Simulation summary

Q: What does r2SCAN ΔSCF on r2SCAN+rVV10 geometries give for a C atom (in C3H7Cl2HfO; bonded to 3 H and C; one of 2 alike) of the adsorbed product of the step O-HfCl3* + iPrOH → O-HfCl2(OiPr)* + HCl (earlier: HfCl4 binds at O-H and loses Cl as HCl) on (101)-oriented α-cristobalite SiO2 with a single-silanol surface concentration of 4.9 × 10¹⁴ cm⁻² (coverage 0.61 per nm²) (remark: not checked against measurements; the product may have lower forms)?
A: The C 1s core-level shift (CLS) relative to C bonded to 3 H and C in gas-phase iPrOH, averaged over 2 such atoms is -0.64 eV, the initial-state part of the C 1s shift (relative to C bonded to 3 H and C in gaseous iPrOH, a mean over 2 such atoms) is 0.27 eV and the final-state (screening) part of the C 1s shift (relative to C bonded to 3 H and C in gaseous iPrOH, a mean over 2 such atoms) is -0.91 eV.